Computed values

formula, space group, functional, remark, energy of mixing from CuSn4 and PdSn4 in the Ccce structure [meV/atom]
CuPdSn8, No. 21, SCAN, doubtful: it includes the strain energy of another functional's geometry, 0.221